Within DFT-PBEsol, BiLuO3 [R-3] (at 2 GPa) is found to have an average volume per atom of 14.4 Å3/atom.